Computed values

HSE06 predicts that a (100)-oriented SnGeSi4 surface (#119) (6.0-Å-thick slab passivated with hydrogen) has a conduction band minimum below the vacuum level of 3.18 eV. PBEsol predicts that Cd incorporated on the Mg sublattice (Cd_Mg) in Mg2AuZn3 (#166) (site fraction 1/8) has a substitution energy of 0.47 eV. HSE06+D3(BJ) predicts that O incorporated on the Se sublattice (O_Se) in 2H-TaSe2 (site fraction 1/16) has a substitution energy of -1.81 eV. r²SCAN+SOC predicts that Mg4PdBi (#15) has an electronic DOS in a window of about ±0.4 eV centered on the Fermi energy of 0.315 states/eV per atom.